## CaBi2O6 in P42/mnm, neutral H interstitial, 36-atom cell, from the pure elements
optB88-vdW results
remark: doubtful: it includes the strain energy of another functional's geometry
energy of formation: -1.6 eV